Simulation summary

Nb2Ni2GeSi (space group Pmc21) / r2SCAN / field gradient Vzz (Ge) 5.15 ×10²¹ V/m² / field gradient's asymmetry (Ge) 0.03 / quadrupole coupling size (Ge) 24.4 MHz / highest NQR line (Ge) 4.07 MHz / field gradient Vzz (Si) 1.56 ×10²¹ V/m² / field gradient's asymmetry (Si) 0.08
Ca2Au3Zn2 (space group C2/m) / r2SCAN / field gradient Vzz (Ca) 1.27 ×10²¹ V/m² / field gradient's asymmetry (Ca) 0.90 / quadrupole coupling size (Ca) 1.25 MHz / highest NQR line (Ca) 0.245 MHz / field gradient Vzz (Zn) -2.46 ×10²¹ V/m² / field gradient's asymmetry (Zn) 0.05
Y4InN3 (space group P63/mmc) / r2SCAN / field gradient Vzz (In) -32.1 ×10²¹ V/m² / field gradient's asymmetry (In) 0.00 / quadrupole coupling size (In) 599 MHz / highest NQR line (In) 99.9 MHz
V2CrFe (space group P4/mmm) / r2SCAN / field gradient Vzz (V) 0.67 ×10²¹ V/m² / field gradient's asymmetry (V) 0.43 / quadrupole coupling size (V) 0.842 MHz / highest NQR line (V) 0.177 MHz / field gradient Vzz (Cr) -2.61 ×10²¹ V/m² / field gradient's asymmetry (Cr) 0.00
CsNaS (space group P4/nmm) / r2SCAN+rVV10 / field gradient Vzz (Cs) 0.93 ×10²¹ V/m² / field gradient's asymmetry (Cs) 0.00 / quadrupole coupling size (Cs) 0.077 MHz / highest NQR line (Cs) 0.016 MHz / field gradient Vzz (Na) 0.46 ×10²¹ V/m² / field gradient's asymmetry (Na) 0.00
C13H12BrCl2NO5 (space group P-1) / r2SCAN+rVV10 / field gradient Vzz (N) -6.83 ×10²¹ V/m² / field gradient's asymmetry (N) 0.03 / quadrupole coupling size (N) 3.38 MHz / highest NQR line (N) 2.56 MHz / field gradient Vzz (Br) 81.6 ×10²¹ V/m² / field gradient's asymmetry (Br) 0.11
SrBi2SnO6 (space group R3) / r2SCAN / field gradient Vzz (Sr) 7.57 ×10²¹ V/m² / field gradient's asymmetry (Sr) 0.00 / quadrupole coupling size (Sr) 55.9 MHz / highest NQR line (Sr) 9.31 MHz / field gradient Vzz (Sn) 3.54 ×10²¹ V/m² / field gradient's asymmetry (Sn) 0.00
Rb6Cl5F (space group C2/m) / r2SCAN+rVV10 / field gradient Vzz (F) 0.083 ×10²¹ V/m² / field gradient's asymmetry (F) 0.16
Sr2Ag2In (space group C2/m) / r2SCAN / field gradient Vzz (In) 7.86 ×10²¹ V/m² / field gradient's asymmetry (In) 1 / quadrupole coupling size (In) 147 MHz / highest NQR line (In) 22.4 MHz
NaInBr4 (space group P212121) / r2SCAN+rVV10 / field gradient Vzz (Na) -0.43 ×10²¹ V/m² / field gradient's asymmetry (Na) 0.31 / quadrupole coupling size (Na) 1.08 MHz / highest NQR line (Na) 0.547 MHz / field gradient Vzz (In) 2.70 ×10²¹ V/m² / field gradient's asymmetry (In) 0.76
Ca2CuAu7 (space group P-4m2) / r2SCAN / field gradient Vzz (Ca) 2.66 ×10²¹ V/m² / field gradient's asymmetry (Ca) 0.04 / quadrupole coupling size (Ca) 2.62 MHz / highest NQR line (Ca) 0.562 MHz / field gradient Vzz (Cu) 2.38 ×10²¹ V/m² / field gradient's asymmetry (Cu) 0.00
BaSr2AsN (space group P4/mmm) / r2SCAN+rVV10 / field gradient Vzz (Ba) -32.2 ×10²¹ V/m² / field gradient's asymmetry (Ba) 0.00 / quadrupole coupling size (Ba) 184 MHz / highest NQR line (Ba) 91.8 MHz / field gradient Vzz (Sr) -23.5 ×10²¹ V/m² / field gradient's asymmetry (Sr) 0.00
ScHfPt4In2 (space group P-6m2) / r2SCAN / field gradient Vzz (Sc) -2.96 ×10²¹ V/m² / field gradient's asymmetry (Sc) 0.00 / quadrupole coupling size (Sc) 15.8 MHz / highest NQR line (Sc) 3.38 MHz / field gradient Vzz (Hf) -16.5 ×10²¹ V/m² / field gradient's asymmetry (Hf) 0.00
YNi4In8 (space group I4/mmm) / r2SCAN / field gradient Vzz (Y) 3.46 ×10²¹ V/m² / field gradient's asymmetry (Y) 0.00 / field gradient Vzz (Ni) -2.10 ×10²¹ V/m² / field gradient's asymmetry (Ni) 0.02 / quadrupole coupling size (Ni) 8.23 MHz / highest NQR line (Ni) 4.12 MHz
Ti2CrNi9 (space group P4/mmm) / r2SCAN / field gradient Vzz (Ti) -0.05 ×10²¹ V/m² / field gradient's asymmetry (Ti) 0.00 / quadrupole coupling size (Ti) 0.290 MHz / highest NQR line (Ti) 0.062 MHz / field gradient Vzz (Cr) 0.43 ×10²¹ V/m² / field gradient's asymmetry (Cr) 0.00
Y3As2S (space group P-3m1) / r2SCAN / field gradient Vzz (As) 1.26 ×10²¹ V/m² / field gradient's asymmetry (As) 0.00 / quadrupole coupling size (As) 9.51 MHz / highest NQR line (As) 4.76 MHz / field gradient Vzz (S) -1.55 ×10²¹ V/m² / field gradient's asymmetry (S) 0.00
LiSbOS (space group Pca21) / r2SCAN+rVV10 / field gradient Vzz (S) -13.0 ×10²¹ V/m² / field gradient's asymmetry (S) 0.42 / quadrupole coupling size (S) 21.8 MHz / highest NQR line (S) 11.2 MHz
Na2Ca2US6 (space group C2/m) / r2SCAN+rVV10 / field gradient Vzz (Na) -0.33 ×10²¹ V/m² / field gradient's asymmetry (Na) 0.25 / quadrupole coupling size (Na) 0.829 MHz / highest NQR line (Na) 0.419 MHz / field gradient Vzz (Ca) 1.12 ×10²¹ V/m² / field gradient's asymmetry (Ca) 0.18
Pd3(AsO4)2 (space group P-1) / r2SCAN / field gradient Vzz (As) -9.59 ×10²¹ V/m² / field gradient's asymmetry (As) 0.59 / quadrupole coupling size (As) 72.1 MHz / highest NQR line (As) 38.1 MHz
Mn2PtGe (space group P4/mmm) / r2SCAN / field gradient Vzz (Mn) -3.13 ×10²¹ V/m² / field gradient's asymmetry (Mn) 0.87 / quadrupole coupling size (Mn) 25.0 MHz / highest NQR line (Mn) 6.75 MHz / field gradient Vzz (Ge) -6.43 ×10²¹ V/m² / field gradient's asymmetry (Ge) 0.00
CuZn2Ga (space group P4/mmm) / r2SCAN / field gradient Vzz (Cu) -2.01 ×10²¹ V/m² / field gradient's asymmetry (Cu) 0.00 / quadrupole coupling size (Cu) 10.7 MHz / highest NQR line (Cu) 5.34 MHz / field gradient Vzz (Zn) -4.06 ×10²¹ V/m² / field gradient's asymmetry (Zn) 0.00
Ba6Pt2P (space group C2/m) / r2SCAN+rVV10 / field gradient Vzz (P) 1.09 ×10²¹ V/m² / field gradient's asymmetry (P) 0.14
Ca4GaSi3 (space group Pmm2) / r2SCAN / field gradient Vzz (Ga) -2.23 ×10²¹ V/m² / field gradient's asymmetry (Ga) 0.01 / quadrupole coupling size (Ga) 9.23 MHz / highest NQR line (Ga) 4.61 MHz
CsTlWCl6 (space group P312) / r2SCAN+U+rVV10 / field gradient Vzz (Cs) 0.34 ×10²¹ V/m² / field gradient's asymmetry (Cs) 0.00 / quadrupole coupling size (Cs) 0.028 MHz / highest NQR line (Cs) 0.006 MHz / field gradient Vzz (Tl) 8.56 ×10²¹ V/m² / field gradient's asymmetry (Tl) 0.00